Calculated properties

crystal	space group	functional	remark	ΔH_mix relative to Al4NP2As (Pm) and In4NP2As (Pm) [meV per atom]
Al3InNP2As	#6	TPSS	doubtful: it includes the strain energy of another functional's geometry	24.89